First-principles data

a free-standing (-101) film of 8 cation layers cut from monoclinic (P21/c) HfO2 (with 3 × (O added as a peroxide) on each face per 35 Å² cell) was studied in r2SCAN+rVV10 (remark: not checked against measurements), where its surface stress along the cell's 5.18 Å edge (positive if tensile) equals -0.95 N/m, its surface stress perpendicular to the cell's 5.18 Å edge (positive if tensile) equals 1.59 N/m and its magnitude of the shear surface stress along the cell's 5.18 Å edge equals 0.00 N/m.

Within r2SCAN+rVV10, a Pbcn ZrO2 (110) slab in vacuum (3 cation layers) (clean slab, indexed to a 5.0 × 5.6 × 5.2 Å bulk cell) (remark: not checked against measurements; the Pbcn crystal isn't quite a minimum; it may have no barrier to the lower form; only metastable) is found to have a surface stress along the cell's 5.18 Å edge (positive if tensile) of 0.02 N/m, a surface stress perpendicular to the cell's 5.18 Å edge (positive if tensile) of 3.39 N/m and a magnitude of the shear surface stress along the cell's 5.18 Å edge of 0.03 N/m.